First-principles data

Compound, Symmetry, Theory, Mean atomic volume [Å3/atom]
Co5Ir2, "C2/m, no. 12", r2SCAN meta-GGA, 12.2